| Crystal | Space group | Functional | Calculated band gap [eV] | experiment |
|---|---|---|---|---|
| tetragonal Sr2Cu2SeSF2 | P4mm | DFT-HSE06 | 2.66 | - |
| orthorhombic Li2YCl5 | Cmcm | DFT-HSE06 | 5.72 | - |
| AlB2-type gadolinium disilicide | - | DFT-r2SCAN | 0.00 | GdSi2 (phase not stated): band gap = 0 eV (metallic, no gap) |
| trigonal RbNpVBr6 | P-31c | DFT-HSE06 | 3.74 | - |